Simulation summary

Calculations on a surface Hf atom (bonded to 6 O, and to I of the adsorbate; 1.9 Å below the adsorbate-free surface's top heavy atom; one of 2 alike) beside the adsorbed product of the step O-H* + HfI4 → O-HfI3* + HI on hydroxylated m-HfO2(-111) slab with 2.3 singly coordinated and 2.3 bridge-bonded OH groups per nm² of surface (θ = 0.76 nm⁻²) with r²SCAN+rVV10 (remark: the product may have lower forms) yield a shortest bond length Hf-O of 2.01 Å, a longest bond length Hf-O of 2.30 Å and a bond length Hf-I (to the adsorbate) of 3.29 Å.